Compound & Space group & Case & Theory & Remark & Result \\
\hline
Cd$_3$STe$_2$ & P3m1, No. 156 & - & PET-OMat-S (machine-learned potential) & - & volume 32.8 Å³/atom \\
SrAgO$_2$ & P4/mmm, No. 123 & - & HISS & - & volume 14.6 Å³/atom \\
V$_4$NiZn & P4/mmm, No. 123 & - & r2SCAN meta-GGA & - & formation energy -0.09 eV/atom \\
Sc$_2$SeP & P6$_3$/mmc, No. 194 & - & r2SCAN+rVV10 & - & volume 19.6 Å³/atom \\
MnCoPtNi & Pmmm, No. 47 & - & MACE-MPA-0 (machine-learned potential) & - & volume 12.9 Å³/atom \\
NaLiBe$_2$Sb$_2$ & P$\bar{3}$m1, No. 164 & +3.6% uniaxial strain along [11-20] & PET-OMAD-S (machine-learned potential) & - & lowest optical phonon at the zone centre (negative if imaginary) 54.45 cm⁻¹ \\
TiPtNiZn & I-4m2 & -0.75% uniaxial strain along [100] & DFT (PBEsol) & doubtful: the average over energy may be far from the value at the Fermi level itself, and can even change the other way & density of states within about 0.2 eV of the Fermi level 0.649 states/eV per atom \\
Pb$_2$HfTiO$_6$ & Imm2, No. 44 & - & HSE06 hybrid DFT & - & formation energy -2.39 eV/atom \\
MgCd$_2$SSe$_2$ & P3m1, No. 156 & - & PBE0 & - & volume 21.2 Å³/atom \\
BaMgS$_2$ & Cmcm, No. 63 & - & r2SCAN meta-GGA & - & electron effective mass 0.49 m_e \\
Cd3Pt4Ag & I4/mmm & - & HSE12 & - & theoretical band gap 0.00 eV \\
LaAuTe$_2$ & Pnnm, No. 58 & - & DFT (PBEsol) & - & shear modulus (Hill average) 8.80 GPa; Young's modulus (Hill average) 24.17 GPa; Poisson's ratio (Hill average) 0.373; longitudinal speed of sound in a polycrystal 2.414 km/s; transverse speed of sound in a polycrystal 1.086 km/s \\
Na2SrSnCl6 & R3 & - & r2SCAN meta-GGA & - & lowest optical phonon at the zone centre (negative if imaginary) 67.17 cm⁻¹ \\
PtGaGe & F$\bar{4}$3m, No. 216 & - & DFT (PBEsol) & - & volume 17.6 Å³/atom \\
PbTi$_2$O$_5$ & Pmmn, No. 59 & at 6 GPa & GFN1-xTB (tight binding) & - & volume 10.2 Å³/atom \\
IrPt$_2$Sn & P4/mmm, No. 123 & - & HSE06 hybrid DFT & - & theoretical band gap 0.00 eV \\